Simulation summary

RbIBr2 [R-3m] (-1.2% uniaxial strain along [0001]) was studied in GLLB-SC (remark: doubtful), where its directionally averaged hole effective mass (harmonic mean) equals 2.404 m₀.